AM05 gives CrRh$_2$ [I4/mmm] an average volume per atom of 12.7 Å3/atom. DFT-r2SCAN gives Cu$_2$GeP$_2$ [I$\bar{4}$2d] a density of 5.316 g/cm³, a mean NN distance of 2.290 Å, an a of 6.436 Å, a lattice parameter c of 7.894 Å and a mean distance between the germanium site and the 4 closest atoms of 2.319 Å. optPBE-vdW predicts that ZrCoSi [Pnma] ((010)-plane biaxial strain: +2.4%) has an average volume per atom of 15.4 Å3/atom. DFT (LDA) predicts that Na$_2$H$_{16}$SO$_{12}$ [P$\bar{1}$] ((001)-plane biaxial strain: +0.75%) has a theoretical VBM–CBM gap of 5.08 eV. DFT-PBEsol gives HgPbSi₂P₄ [I4̄] a formation energy from the elements of 0.01 eV per atom. SevenNet-l3i5 (machine-learned potential) predicts that Fe2PtCo2NiGa2 [P-4m2] has a stiffness matrix element C44 of 70.20 GPa, a Poisson's ratio (Hill) of 0.379, a polycrystalline longitudinal elastic wave velocity v$_l$ of 4.736 km s⁻¹, a polycrystalline transverse sound velocity of 2.088 km s⁻¹ and an elastic-constant Debye temperature T$_D$ of 302.0 K. vdW-DF-cx gives Ba$_2$Ag$_2$S$_2$Se [C2/m] (remark: doubtful) an average electron effective mass of 0.27 m_0. DFT-PBEsol predicts that Mg$_2$LaSmCu$_4$ [P$\bar{6}$m2] (uniaxial strain ε = +1% along [0001]) has a spin polarization around the Fermi energy of 65.35 %, a largest local magnetic moment (spin contribution) of 5.513 μB, an E(ε) − E(0) of 0.106 meV per atom and a uniaxial stress (+ tensile, − compressive) of 0.182 GPa.